First-principles data

- Si: silicon with 5 H added, structure 99509b: PBEsol energy from the start -1.11 eV